BH3* → BH2* + H* on Rh(111) precovered with 23.8 B/nm², 1.01 nm² of surface per periodic cell by rev-vdW-DF2 (remark: the layer has a lower arrangement that the search missed; the surface itself rearranges; counts from the reactant's rearranged layer; the top may be too high, as its layer is in a higher form than the reactant's) => B-H distance in the transition state (breaking bond) 2.14 Å, magnitude of the transition state's imaginary frequency (rigid slab) 47 cm-1, net Bader charge on the adsorbate in the transition state -0.23 e, zero-point correction to the forward barrier -0.09 eV